Computed values

- rhombohedral Pd4SrO8 [R-3m]: r²SCAN (remark: doubtful: the cells may be in different spin or electronic states, so their differences needn't come from the stated change) density of states N(E) averaged over approximately EF ± 0.4 eV 0.788 states/eV per atom
- monoclinic Al7NiRh2Ru4 [C2/m], at p = 3 GPa: HSE06 density of states N(E) averaged over approximately EF ± 0.4 eV 0.195 states/eV per atom
- TaTi3Se6Te2 [P-6m2]: r²SCAN+D3(BJ) density of states N(E) averaged over approximately EF ± 0.4 eV 0.621 states/eV per atom
- orthorhombic Pd11Mn [Immm], (001)-plane biaxial strain: +1.6%, cell clamped out of plane: r²SCAN (remark: not the ground state) density of states N(E) averaged over approximately EF ± 0.4 eV 1.125 states/eV per atom, DOS spin polarization near EF -23.65 %, maximum local spin moment 4.267 μB
- monoclinic ordered TiTe1.25S0.75 [Cm], at the lattice parameters of Hf4Te5S3: rev-vdW-DF2 (remark: doubtful: the average over energy may be far from the value at the Fermi level itself, and can even change the other way) density of states N(E) averaged over approximately EF ± 0.4 eV 0.506 states/eV per atom
- trigonal NbZr2Hf3N6 [P3m1]: r²SCAN density of states N(E) averaged over approximately EF ± 0.4 eV 0.272 states/eV per atom, shear modulus (VRH average) 167.3 GPa, aggregate Young's modulus Y (VRH) 417.9 GPa, C11 538.3 GPa, C12 151.9 GPa, C13 137.6 GPa
- monoclinic Bi2Zn2InTl [Cm]: PBEsol density of states N(E) averaged over approximately EF ± 0.4 eV 0.417 states/eV per atom
- triclinic ordered Zr0.5Ti0.5Te3 [P-1]: r²SCAN density of states N(E) averaged over approximately EF ± 0.4 eV 0.305 states/eV per atom
- ScNbN2 [P3m1]: LDA density of states N(E) averaged over approximately EF ± 0.4 eV 0.285 states/eV per atom
- Zr5Sb4 [P63/mcm], -3% biaxial strain in the (11-20) plane: PBEsol density of states N(E) averaged over approximately EF ± 0.4 eV 0.572 states/eV per atom, avg. in-plane stress (+ = tension) -6.833 GPa
- tetragonal BiLuBa2O6 [P4/mmm], ordered P4/mmm structure with 33% unlike-atom pairs: r²SCAN density of states N(E) averaged over approximately EF ± 0.4 eV 0.159 states/eV per atom, ΔE vs. Fm-3m order 79.49 meV atom⁻¹
- triclinic MoTiY2CSi2 [P1]: r²SCAN density of states N(E) averaged over approximately EF ± 0.4 eV 0.490 states/eV per atom, DOS spin polarization near EF 0.71 %, maximum local spin moment 0.355 μB, E_rel (reference: Cm ordering, 100% unlike pairs) -3.738 meV atom⁻¹
- tetragonal ordered Hf1.5Ti1.5Ni2Zn [I4mm], ordered I4mm structure with 78% unlike-atom pairs: PBEsol density of states N(E) averaged over approximately EF ± 0.4 eV 1.139 states/eV per atom, E_rel (reference: I4/mmm ordering, 100% unlike pairs) 2.637 meV atom⁻¹
- monoclinic C26H12Br4FeO2S12 [C2/c], biaxially strained by +1% in the (001) plane: LDA density of states N(E) averaged over approximately EF ± 0.4 eV 0.099 states/eV per atom, DOS spin polarization near EF -38.02 %, maximum local spin moment 3.579 μB
- orthorhombic BiTl2IrO8 [Cmmm]: rSCAN density of states N(E) averaged over approximately EF ± 0.4 eV 0.134 states/eV per atom, DOS spin polarization near EF 32.22 %, maximum local spin moment 1.101 μB
- hexagonal iron diboride [P6/mmm]: vdW-DF2 density of states N(E) averaged over approximately EF ± 0.4 eV 0.651 states/eV per atom, DOS spin polarization near EF -42.36 %, maximum local spin moment 0.620 μB
- Zr3Co4Ge2Si2 [Immm]: r²SCAN+rVV10 density of states N(E) averaged over approximately EF ± 0.4 eV 0.628 states/eV per atom
- rhombohedral Ga6InN4As3 [R3m]: vdW-DF density of states N(E) averaged over approximately EF ± 0.4 eV 0.101 states/eV per atom
- rhombohedral Pb2RuCaO6 [R-3], ordered R-3 structure with 57% unlike-atom pairs: HSE06 (remark: doubtful: the run may have ended in a false, metastable or unconverged electronic or spin state) density of states N(E) averaged over approximately EF ± 0.4 eV 0.165 states/eV per atom, DOS spin polarization near EF 94.16 %
- Cu2Sn2Te3 [P21/c], at 4 GPa: HSE06 density of states N(E) averaged over approximately EF ± 0.4 eV 0.213 states/eV per atom
- monoclinic Ru3NbO8 [C2/m], at p = 5 GPa: WC density of states N(E) averaged over approximately EF ± 0.4 eV 0.675 states/eV per atom
- tetragonal GaCo9Sc2 [P4/mmm]: HSE06 density of states N(E) averaged over approximately EF ± 0.4 eV 0.211 states/eV per atom, DOS spin polarization near EF 1.77 %, maximum local spin moment 1.683 μB
- Cd5HgO6 [C2/m]: PBEsol density of states N(E) averaged over approximately EF ± 0.4 eV 0.290 states/eV per atom
- trigonal MoBaAsO6 [P-31m]: PBEsol density of states N(E) averaged over approximately EF ± 0.4 eV 0.269 states/eV per atom, DOS spin polarization near EF 53.72 %, maximum local spin moment 0.807 μB, ΔE vs. P312 order 42.96 meV atom⁻¹